DFT results

* CO2 adsorbed on Si-terminated Mo3Si(110) precovered with 17.0 O per nm², 1.35 nm² cell: rev-vdW-DF2 (remark: the surface itself rearranges; the layer rearranges into a lower form than its reference; an adsorbed state may be short-lived; the layer has a lower arrangement that the search missed; the search may have missed a lower arrangement of the layer; may include a further rebuilding of the surface) O-C bond length within the adsorbate 1.17 Å